InGa2N3 (Cmc21) was studied in HSE06, where its calculated least direct gap equals 2.15 eV.